With r2SCAN meta-GGA, we obtain for Ba₂Cu₂HfS₅ (No. 12) a net magnetization of 0.00 μB per atom. Calculations on Pr₂CoSi (No. 160) with r2SCAN+rVV10 (remark: 4f moments left out; the magnetic order is undecided) yield a largest site-resolved magnetic moment of 0.84 μB, a saturation magnetisation μ_0M_s of 0.06 T, a magnitude of the spin polarisation of the Fermi-level density of states of 56 % and an energy gain of the FM state over the most stable alternative spin configuration of 2 meV per magnetic atom. Calculations on BaLu₂Te₄ (No. 62) with r2SCAN meta-GGA yield an incompressibility of 44 GPa. Calculations on Hg₄BeSe₅ (No. 82) with r2SCAN+rVV10 yield an atomic volume of 26.0 Å^3/atom.